## Sc-site W at the [001] symmetric tilt Σ5 (310) boundary in the L1₂ intermetallic Al$_3$Sc, one solute atom per 1.06 nm²
PBEsol results
remark: not checked against measurements
minimum segregation energy over all sites, relative to a substitutional site in bulk Al$_3$Sc (negative if bound): -0.74 eV